GGA-PBEsol run on MgCu3Zn9 (P-1), neutral Mg-on-Cu antisite (next to 2 Cu and 8 Zn), 26-atom cell, from the pure elements finished: defect formation energy = 0.88 eV
r2SCAN+SOC run on Ag2HgSnSe2Te2 (C2), Pb substituting for Ag, 1 in 8 (remark: doubtful: it includes the strain energy of another functional's geometry) finished: substitution energy = 0.32 eV
MS-PBEl run on kotulskite (PdTe) (P63/mmc), Hf substituting for Pd, 1 in 16 finished: mean density of states in a window of roughly ±0.4 eV centred on E_F = 0.535 states/eV per atom
GGA-PBEsol run on SnZnCu14 (Amm2) finished: mean density of states in a window of roughly ±0.4 eV centred on E_F = 0.308 states/eV per atom
HSE06 run on AlGa4P4Sb (Cm), (010) facet, 7.9 Å slab finished: E_surf = 0.74 J m⁻²
r²SCAN run on SnZrHf (P-62m), (10-10) facet, 6.7 Å slab finished: ⟨d_NN⟩ = 2.927 angstrom, height difference between the highest and lowest nuclei in the film = 4.960 angstrom, min. internuclear distance = 2.859 angstrom
GGA-PBEsol run on NiCoAs (Pnma), (010) facet, 5.2 Å slab finished: E_surf = 1.82 J m⁻²
r²SCAN run on AlPtCa (Pbcm), (010) facet, 7.5 Å slab finished: work function = 3.23 eV
r²SCAN run on AlGa3Ag (P6_3mc) finished: theoretical E_g = 0.00 eV
optB88-vdW run on delafossite ScAgO2 (R-3m), (11-20) surface, 4.8 Å film finished: ionization potential = 4.89 eV
HSEsol run on InZnLa (P6_3mc) finished: mean density of states in a window of roughly ±0.4 eV centred on E_F = 0.179 states/eV per atom
GGA-PBEsol run on Na2SrSnCl6 (R3), neutral Cl vacancy (site 1 of 2), 30-atom cell, from the pure elements finished: defect formation energy = 3.68 eV